compound & symmetry & method & volume [Å³ per atom] \\
\hline
Ti3RuZn2 & P4/mmm & MACE-MPA-0 (machine-learned potential) & 15.2 \\
BaNiCl6 & R-3m & PBEsol & 23.2 \\